First-principles data

| Crystal | Space group | Case | Functional | Remark | Result |
|---|---|---|---|---|---|
| dissociation of adsorbed C₂H₅ into adsorbed CH₃ and CH₂ on Si-terminated C49 TiSi₂(021) (lattice parameters a < c < b) | - | - | RPBE//rev-vdW-DF2 | - | E_a from the adsorbed reactant 2.17 eV |
| clean NiSi(010) slab (Miller indices referred to the Pnma cell with b shortest) | - | surface Ni atom (bonded to 4 Si, and to Se of the adsorbate; 0.1 Å above the adsorbate-free surface's top heavy atom) beside reacted H2Se (split into Se (on Ni and Si) and 2 × H (on Si)), adsorption density 0.89 nm⁻² | r2SCAN+rVV10 | the thin slab distorts; the surface is metastable, as it has a lower form; other products may be lower | minimum Ni–Si bond length 2.25 Å; length of the longest nickel–silicon bond 2.39 Å; length of the Ni-Se bond to the adsorbed species 2.45 Å |
| gaseous ZnMe(CF3)⁻ | - | doublet, anion of: methyl(trifluoromethyl)zinc | ωB97X-D3(BJ) | - | ZPVE 1.263 eV |
| polar orthorhombic HfO₂ (space group 29) with cation-site Be at 6.25% and compensating O vacancies on 3.12% of the O sublattice | - | all stresses relaxed to zero, one SQS model Hf₃₀Be₂O₆₂, homogeneous (not domain-wall) switching with polar and spacer layers swapped | PBEsol | not checked against measurements | E_reversed − E_initial (dopants fixed in place) 6.5 meV per formula unit; spontaneous polarization P_s (half the switched charge along c) 41.8 μC cm⁻² |
| Al/Ru-terminated (110) face of RuAl with one titanium atom substituted at a top-layer aluminum site | - | - | rev-vdW-DF2 | this method missed its lab check on pure metals | substitutional energy of Ti at the Al site (μ_Ti and μ_Al from the pure solids) -0.32 eV; solute segregation energy (zero at the corresponding site 4.2 Å deep, negative where this site is more stable) 0.32 eV |
| alpha-Al2O3 | R-3c | vacancy of Al, charge +3, spin 2, about C1 symmetry, nucleus: Al with 6 O at 1.82 to 1.94 Å, 1.9 Å from the atom with the most spin | PBEsol on HSE06 geometries | a lower, rearranged state exists; the state is in doubt; the ground state is unsure; the isotropic part lacks core polarization | ²⁷Al isotropic hyperfine coupling constant -7.44 MHz; b(²⁷Al) = (A_∥ − A_iso)/2 -0.28 MHz |
| InGaZnO₄ with an amorphous structure | - | Ga atom (bonded to 4 O; 3.10 Å from the defect) at an O vacancy (charge +2; the missing O was bonded to 1 In, 1 Ga and 1 Zn; nearest metals Zn at 2.0 Å, Ga at 2.3 Å, In at 2.5 Å, Ga at 3.1 Å and Ga at 3.3 Å) | LAK on r2SCAN geometries | such values missed their lab check; a learned potential made the glass; the sign means little, as η is near 1 | NQCC C_Q for Ga-71 14.3 MHz |
| loss of one H from AlH₂(N(CH₃)₃)* to form AlH(N(CH₃)₃)* and H* on nickel (111) | - | - | harmonic transition-state theory on RPBE//rev-vdW-DF2 | - | 200 °C forward rate constant, log10(k/s⁻¹) 13.0; 300 °C forward rate constant, log10(k/s⁻¹) 13.1; 400 °C forward rate constant, log10(k/s⁻¹) 13.1; log10 k_b (s⁻¹ per site, unit coverages) at 300 °C 11.1 |